We ran GGA-PBEsol on the (110) face of Sc4Pd5Ag (P4/mmm) (4.7 Å thick film) and found that its surface formation energy is 1.3 J/m².